Simulation summary

At the HSE06 on r2SCAN geometries level, an In atom (bonded to 6 O; 2.97 Å from the defect) at interstitial H (charge +1; as a hydroxyl; nearest metals Ga at 2.6 Å, Zn at 2.7 Å, In at 2.7 Å, In at 3.0 Å and In at 3.0 Å) in amorphous InGaZnO₄ cooled from the melt at 270 K/ps (remark: such values missed their lab check, which had only other elements; a learned potential made the glass; includes a lasting rearrangement of the glass) shows a nuclear quadrupole interaction constant C_Q(¹¹⁵In) of 142 MHz.